Computed values

According to r2SCAN, a freestanding 0.45 nm thick membrane with (101) surface orientation, made of Al$_{3}$Hf in I4/mmm, No. 139 (D0_22, 5-layer slab, both surfaces Al-terminated, cleavage plane 0.90 Å above the next Al plane, T = 300 K, transport along [010]) (remark: not checked against measurements) has a ballistic conductance divided by width (G$_{b}$/W) of 4.56 G₀/nm, a Sharvin conductance per unit area of 0.790 ×10¹⁵ S/m², a (G$_{bal}$/A)/(G$_{bal}$/A)_bulk of 1.51 and a conductivity relative to bulk at the same constant relaxation time of 1.29. At the LAK on r2SCAN geometries level, an O atom (bonded to 4 In; 2.61 Å from the defect) at an O vacancy with one H 3.3 Å away (charge -1; as H on metal; the missing O was bonded to 3 In; the metals nearest to the vacant site are In at 1.4 Å, In at 1.9 Å, In at 2.3 Å, In at 3.1 Å and In at 3.8 Å) in In$_{2}$O$_{3}$ in the amorphous state (remark: such values missed their lab check; a learned potential made the glass; metals trap two of the electrons, and in HSE06 such forms are almost never as stable as charge +1; the sign means little, as η is near 1) shows a ¹⁷O quadrupole coupling constant (C_Q) of 1.99 MHz.